Computed values

BCl3 adsorbed on the clean m-WO3(001) surface, adsorbed as the whole molecule, 0.92 per square nanometre by r2SCAN+rVV10 => net Bader charge of the adsorbate 0.15 e, adsorbate-induced shift of the vacuum level 0.77 eV
SiMe3(NMe2) adsorbed on fluorinated monoclinic ZrO2(001), with 7.5 bridging F per nm², adsorbed as the whole molecule, 0.93 per square nanometre by r2SCAN+rVV10 => net Bader charge of the adsorbate 0.12 e, adsorbate-induced shift of the vacuum level -0.88 eV
SiH2I2 adsorbate on RuSi(110) in the CsCl structure, terminated by both Ru and Si, carrying 7.2 preadsorbed Cl per nm², slab cell with a surface area of 0.97 nm² by rev-vdW-DF2 (remark: the layer rearranges into a higher form than its reference, and a lower one may exist; an adsorbed state may be short-lived) => net Bader charge of the adsorbate 0.26 e, Δφ on adsorption -0.63 eV, wavenumber of the stiffest harmonic adsorbate mode 2239 cm-1
dicobalt hexacarbonyl tert-butylacetylene adsorbed on chlorinated rutile TiO2(110), with 2.6 terminal Cl and 2.6 bridging Cl per nm², adsorbed as the whole molecule, 0.44 per square nanometre by r2SCAN+rVV10 => net Bader charge of the adsorbate 0.03 e, adsorbate-induced shift of the vacuum level -0.67 eV
I atom adsorbed on Ru(0001) at a C2H5 precoverage of 4.9 nm⁻², slab cell with a surface area of 1.02 nm² by rev-vdW-DF2 (remark: the layer has a lower arrangement that the search missed; the search may have missed a lower arrangement of the layer) => net Bader charge of the adsorbate -0.20 e, Δφ on adsorption 0.12 eV, wavenumber of the stiffest harmonic adsorbate mode 124 cm-1
Co(CO)3(NO) adsorbed on the Co-precovered (17.6 nm⁻²), Al/Co-terminated (110) surface of CoAl, slab cell with a surface area of 0.91 nm² by rev-vdW-DF2 (remark: it may split as it lands) => net Bader charge of the adsorbate -2.02 e, Δφ on adsorption 0.48 eV, wavenumber of the stiffest harmonic adsorbate mode 2035 cm-1
N2O adsorbed on PF3-precovered Mo(110) with 3.6 PF3 per nm², slab cell with a surface area of 1.12 nm² by rev-vdW-DF2 (remark: an adsorbed state may be short-lived; only a state on top of the layer, and a chemisorbed one may have been missed; it may split as it lands) => net Bader charge of the adsorbate 0.00 e, Δφ on adsorption 0.01 eV, wavenumber of the stiffest harmonic adsorbate mode 2265 cm-1
Ni(CH3NC(CH3)NCH2)(Me-amd) adsorbed on Al-terminated NiAl(100), Me-amd: N,N'-dimethylacetamidinate by rev-vdW-DF2 (remark: some starts fell apart, so it may be short-lived) => net Bader charge of the adsorbate -4.46 e, adsorption-induced work function change at a coverage of one adsorbate per 1.49 nm² -0.79 eV, wavenumber of the stiffest harmonic adsorbate mode 3058 cm-1
Mo(CO)6 adsorbed on α-cristobalite SiO2(101) with 4.9 F per nm², coverage 0.61 per nm², intact by r2SCAN+rVV10 => net Bader charge of the adsorbate 0.01 e, adsorbate-induced shift of the vacuum level -0.13 eV
hexafluorobutadiene adsorbed on bare Al(111), coverage 0.91 per nm², intact by r2SCAN+rVV10 (remark: at best metastable, as a reacted form is lower in r2SCAN+rVV10; some Bader basins are ill defined) => net Bader charge of the adsorbate -1.60 e
ZnEt2 adsorbed on GaAs(100)-(2×2), ending in As-S pairs, adsorbed as the whole molecule, 0.78 per square nanometre by r2SCAN+rVV10 (remark: at best metastable, as a reacted form is lower in r2SCAN+rVV10) => net Bader charge of the adsorbate -0.01 e, adsorbate-induced shift of the vacuum level -0.19 eV
cyclo[CH(CH3)CH2N(CH3)2SiHO](ads) on Ni(111) by rev-vdW-DF2 => net Bader charge of the adsorbate 0.56 e, adsorption-induced work function change at a coverage of one adsorbate per 0.85 nm² -2.34 eV, wavenumber of the stiffest harmonic adsorbate mode 3040 cm-1
NH2 on Rh(211) precovered with C5HF6O2 (hfac) at 1.7 per nm², 1.78 nm² cell, hfac: hexafluoroacetylacetonate by rev-vdW-DF2 (remark: the layer has a lower arrangement that the search missed; the search may have missed a lower arrangement of the layer) => net Bader charge of the adsorbate -0.20 e, Δφ on adsorption -0.16 eV, wavenumber of the stiffest harmonic adsorbate mode 3441 cm-1
SiH2Cl2 on mono-Br-terminated Si(100)-(2×1), both dimer atoms carrying one Br each, adsorbed as the whole molecule, 0.85 per square nanometre by r2SCAN+rVV10 => net Bader charge of the adsorbate -0.01 e, adsorbate-induced shift of the vacuum level 0.05 eV
atomic H coadsorbed with a pre-existing F adlayer (19.6 atoms nm⁻²) on Si-terminated TaSi2(10-12), slab cell with a surface area of 1.53 nm² by rev-vdW-DF2 (remark: the surface itself rearranges; the layer rearranges into a lower form than its reference; an adsorbed state may be short-lived; the layer has a lower arrangement that the search missed; may include a further rebuilding of the surface) => net Bader charge of the adsorbate -0.56 e, Δφ on adsorption -0.08 eV, wavenumber of the stiffest harmonic adsorbate mode 1673 cm-1
SiH2I adsorbed on the I-precovered Si-terminated C54-TiSi2(111) surface (5.9 I/nm²), slab cell with a surface area of 1.36 nm² by rev-vdW-DF2 (remark: the layer has a lower arrangement that the search missed) => net Bader charge of the adsorbate 0.01 e, Δφ on adsorption 0.05 eV, wavenumber of the stiffest harmonic adsorbate mode 2157 cm-1
acetic acid adsorbed on fluorinated bixbyite In2O3(111), with 10.1 F per nm², adsorbed as the whole molecule, 0.56 per square nanometre by r2SCAN+rVV10 (remark: one of several forms of this termination) => net Bader charge of the adsorbate 0.06 e, adsorbate-induced shift of the vacuum level -0.47 eV
Rh(CO) adsorbed on Si-terminated MnP-type RhSi(011) (axes b < a < c) precovered with 2.5 Cl per nm², 1.58 nm² cell by rev-vdW-DF2 => net Bader charge of the adsorbate -0.40 e, Δφ on adsorption -0.02 eV, wavenumber of the stiffest harmonic adsorbate mode 1988 cm-1
iPrOH adsorbed on hydroxylated monoclinic HfO2(001), with 7.6 bridging OH per nm², adsorbed as the whole molecule, 0.95 per square nanometre by r2SCAN+rVV10 => net Bader charge of the adsorbate 0.03 e, adsorbate-induced shift of the vacuum level -0.68 eV
AlH(N(CH3)3) on the Al/Ru termination of RuAl(110) by rev-vdW-DF2 => net Bader charge of the adsorbate 1.19 e, adsorption-induced work function change at a coverage of one adsorbate per 1.01 nm² -2.16 eV, wavenumber of the stiffest harmonic adsorbate mode 3044 cm-1
CHCHCHCHCH on Ir(100) by rev-vdW-DF2 (remark: some starts fell apart, so it may be short-lived) => net Bader charge of the adsorbate -0.47 e, adsorption-induced work function change at a coverage of one adsorbate per 1.19 nm² -0.78 eV, wavenumber of the stiffest harmonic adsorbate mode 3008 cm-1
RuO4 adsorbed at the bare (0001) face of β-Si3N4, adsorbed as the whole molecule, 0.67 per square nanometre by r2SCAN+rVV10 (remark: not fully relaxed; the surface is metastable, as it has a lower form) => net Bader charge of the adsorbate -2.22 e, adsorbate-induced shift of the vacuum level 0.14 eV, absolute Hirshfeld spin moment of the adsorbate 0.26 Bohr magnetons
SiH3SiH2 adsorbed on Si-terminated IrSi(011) (axes b < a < c) precovered with 2.5 CH2CHCH2 per nm², 1.57 nm² cell by rev-vdW-DF2 => net Bader charge of the adsorbate 0.46 e, Δφ on adsorption 0.06 eV, wavenumber of the stiffest harmonic adsorbate mode 2150 cm-1
atomic H on PF3-precovered (2.6 nm⁻²) Ni/Si-terminated NiSi(111), slab cell with a surface area of 1.16 nm² by rev-vdW-DF2 => net Bader charge of the adsorbate -0.63 e, Δφ on adsorption -0.01 eV, wavenumber of the stiffest harmonic adsorbate mode 2031 cm-1
GaMe3 adsorbed on AlN(0001), with OH on three in four of the top Al atoms and H2O on the rest, coverage 1.00 per nm², intact by r2SCAN+rVV10 (remark: the slab has an unscreened polarization field; the surface is metastable, as it has a lower form; a bond of the surface opens) => net Bader charge of the adsorbate -0.03 e, adsorbate-induced shift of the vacuum level 0.47 eV
Co(iPr-amd)2 adsorbed on Co/Si-terminated CoSi(100) precovered with 1.9 N(CH3)2 per nm², 1.56 nm² cell, iPr-amd: N,N'-diisopropylacetamidinate by rev-vdW-DF2 (remark: close to its periodic image, so may depend on the cell's size) => net Bader charge of the adsorbate -1.11 e, Δφ on adsorption -0.86 eV, wavenumber of the stiffest harmonic adsorbate mode 3144 cm-1
SiF adsorbed on Si-terminated ZrSi2(021) (axes c < a < b) by rev-vdW-DF2 => net Bader charge of the adsorbate -0.27 e, adsorption-induced work function change at a coverage of one adsorbate per 0.92 nm² 0.17 eV, wavenumber of the stiffest harmonic adsorbate mode 807 cm-1
WOF4 adsorbed on Si-terminated tetragonal WSi2(112) precovered with 7.2 H per nm², 1.24 nm² cell by rev-vdW-DF2 => net Bader charge of the adsorbate -0.13 e, Δφ on adsorption 0.50 eV, wavenumber of the stiffest harmonic adsorbate mode 1022 cm-1